First-principles data

| crystal | symmetry | case | method | result | expt. |
|---|---|---|---|---|---|
| alpha-Mg(10-10) slab | - | 5.5 Å slab | PBEsol | work function 3.77 eV | Mg (P63/mmc): work function 3.6 eV (W0 in W = W0 + alpha T, extrapolated to 0 K, thermionic emission) |
| Si5CGe4(11-20) slab | R3m, #160 | 3.8 Å slab | LDA | computed smallest direct gap 0.690 eV | - |